First-principles data

Cd2BeO3 [Cmc21] was studied in r²SCAN, where its electronic dielectric constant equals 4.53, its ionic dielectric constant equals 6.68, its refractive index (RI) equals 2.13, its double refraction equals 0.027, its normal-incidence reflectance below the band gap equals 0.130 and its optical polarizability equals 9.33 Å³ per formula unit. Within r²SCAN, La2CuSnO6 [P21/m] is found to have a mean on-site interatomic force constant (IFC) for La of 175 N/m, a mean on-site interatomic force constant (IFC) for Cu of 191 N/m, a mean on-site interatomic force constant (IFC) for Sn of 430 N/m and a mean on-site interatomic force constant (IFC) for O of 160 N/m.